{"compound": "tantalum vanadium boride (TaV3B4)", "space_group": "Cm", "system": "Cm-type ordering", "method": "DFT-LDA", "DOS near E_F (about ±0.4 eV) [states/eV per atom]": 0.322}
{"compound": "iron thallium telluride (Fe2TlTe3)", "space_group": "Cmcm", "system": "moments aligned in the same direction", "method": "r²SCAN", "DOS near E_F (about ±0.4 eV) [states/eV per atom]": 0.520, "DOS spin polarization near E_F [%]": 18.73, "maximum atom-resolved spin moment [μB]": 2.682}
{"compound": "RhNiPt2Al4", "space_group": "Imm2", "system": "-1.6% uniaxial strain along [010]", "method": "GGA-PBEsol", "DOS near E_F (about ±0.4 eV) [states/eV per atom]": 0.426}
{"compound": "PtTi2SiGe", "space_group": "Immm", "method": "r2SCAN+SOC", "remark": "doubtful: the average over energy may be far from the value at the Fermi level itself, and can even change the other way", "DOS near E_F (about ±0.4 eV) [states/eV per atom]": 0.601}
{"compound": "Mn-Pd-Pt compound MnPd2Pt9", "space_group": "P4/mmm", "method": "r²SCAN", "DOS near E_F (about ±0.4 eV) [states/eV per atom]": 1.151, "DOS spin polarization near E_F [%]": 9.10, "Hill shear modulus [GPa]": 71.31, "VRH Young's modulus [GPa]": 194.8, "stiffness matrix element C11 [GPa]": 304.9, "stiffness matrix element C12 [GPa]": 215.9}
{"compound": "Fe-Mn-Co-Pt compound FeMnCo2Pt8", "space_group": "P-31m", "system": "fixed FeMnCo2Ni8 cell", "method": "GGA-PBEsol", "remark": "doubtful: the cells may be in different spin or electronic states, so their differences needn't come from the stated change", "DOS near E_F (about ±0.4 eV) [states/eV per atom]": 1.149, "DOS spin polarization near E_F [%]": 15.93, "maximum atom-resolved spin moment [μB]": 1.955}
{"compound": "tantalum niobium carbide (TaNb5C6)", "space_group": "Amm2", "system": "fixed TaNb5N6 cell", "method": "r²SCAN", "DOS near E_F (about ±0.4 eV) [states/eV per atom]": 0.676}
{"compound": "tin mercury zinc selenide (SnHg2Zn3Se6)", "space_group": "C2", "method": "r²SCAN", "DOS near E_F (about ±0.4 eV) [states/eV per atom]": 0.137}